First-principles data

At the r²SCAN level, orthorhombic U2Fe3Si5 in Ibam shows a largest magnetic moment from the spin density integrated over an atomic sphere of 2.10 μB and an energy by which the best altermagnetic configuration is favored over the best non-altermagnetic one of -39 meV per magnetic atom. At the r²SCAN+U level, NiCo3O8 in C2/m shows a largest magnetic moment from the spin density integrated over an atomic sphere of 1.03 μB. At the r²SCAN level, CrZr3S6 in R-3 shows a largest magnetic moment from the spin density integrated over an atomic sphere of 3.39 μB. According to r²SCAN, γ-CuMoO4 has a largest magnetic moment from the spin density integrated over an atomic sphere of 0.67 μB. According to r²SCAN, monoclinic Sc2Mn3Ni in C2/m has a largest magnetic moment from the spin density integrated over an atomic sphere of 3.35 μB. At the r²SCAN level, tetragonal TiNi in I4/mmm shows a largest magnetic moment from the spin density integrated over an atomic sphere of 0.96 μB. According to r²SCAN, rhombohedral FeCu4 in R-3m has a largest magnetic moment from the spin density integrated over an atomic sphere of 2.92 μB. According to r²SCAN+U, BaFe4Sb2O12 in I4/m has a largest magnetic moment from the spin density integrated over an atomic sphere of 3.95 μB and an energy by which the best altermagnetic configuration is favored over the best non-altermagnetic one of -3.4 meV per magnetic atom. At the r²SCAN level, hexagonal Mo6Mn6P7 in P-6 shows a largest magnetic moment from the spin density integrated over an atomic sphere of 3.63 μB. At the r²SCAN+U level, MnGeO3 in Pmma shows a largest magnetic moment from the spin density integrated over an atomic sphere of 4.07 μB. When MnGeO3 (orthorhombic, Pbca) is measured, the ordered moment is 4.27 μB (for Mn, 1.1 K, Mn II site). According to r²SCAN+U, gillardite (Cu3Ni(OH)6Cl2) has a largest magnetic moment from the spin density integrated over an atomic sphere of 1.71 μB. At the r²SCAN level, tetragonal ZrMn4P2 in P42/mnm shows a largest magnetic moment from the spin density integrated over an atomic sphere of 2.45 μB, a mean spin splitting ⟨ΔEs⟩ of the filled bands (topmost 1 eV) of 0.077 eV, an avg. spin splitting (CBM to CBM + 1 eV) of 0.065 eV, a maximal spin polarization P of the charge current of 11 % and an energy by which the best altermagnetic configuration is favored over the best non-altermagnetic one of 9.0 meV per magnetic atom. At the r²SCAN+U level, rhombohedral CrTiV2O6 in R3 shows a largest magnetic moment from the spin density integrated over an atomic sphere of 2.39 μB. According to r²SCAN, rhombohedral CoRh4Ge2 in R-3m has a largest magnetic moment from the spin density integrated over an atomic sphere of 1.95 μB. At the r²SCAN+U level, monoclinic NaUSiO5 in C2/c shows a largest magnetic moment from the spin density integrated over an atomic sphere of 0.89 μB, a mean spin splitting ⟨ΔEs⟩ of the filled bands (topmost 1 eV) of 0.001 eV, an avg. spin splitting (CBM to CBM + 1 eV) of 0.022 eV and an energy by which the best altermagnetic configuration is favored over the best non-altermagnetic one of -0.1 meV per magnetic atom. According to r²SCAN+U, γ-Fe2WO6 has a largest magnetic moment from the spin density integrated over an atomic sphere of 3.96 μB, a mean spin splitting ⟨ΔEs⟩ of the filled bands (topmost 1 eV) of 0.042 eV, an avg. spin splitting (CBM to CBM + 1 eV) of 0.030 eV and an energy by which the best altermagnetic configuration is favored over the best non-altermagnetic one of 0.1 meV per magnetic atom. At the r²SCAN+rVV10 level, triclinic NaOs2Br8 in P-1 shows a largest magnetic moment from the spin density integrated over an atomic sphere of 0.25 μB. According to r²SCAN, MnRu5 in Cm has a largest magnetic moment from the spin density integrated over an atomic sphere of 3.30 μB. According to r²SCAN, tetragonal Sr2Cu2CoO2Se2 in I4/mmm has a largest magnetic moment from the spin density integrated over an atomic sphere of 2.39 μB. According to r²SCAN, monoclinic YMnZn11 in C2/m has a largest magnetic moment from the spin density integrated over an atomic sphere of 3.61 μB. At the r²SCAN level, orthorhombic Ni4CuZn in Cmmm shows a largest magnetic moment from the spin density integrated over an atomic sphere of 0.60 μB. According to r²SCAN, tetragonal Ti2CoNiPt2Al2 in P-4m2 has a largest magnetic moment from the spin density integrated over an atomic sphere of 1.69 μB. At the r²SCAN level, CoRh4Pt5 in Pmmm shows a largest magnetic moment from the spin density integrated over an atomic sphere of 2.28 μB. According to r²SCAN, rhombohedral LaGdO2 in R-3m has a largest magnetic moment from the spin density integrated over an atomic sphere of 6.86 μB.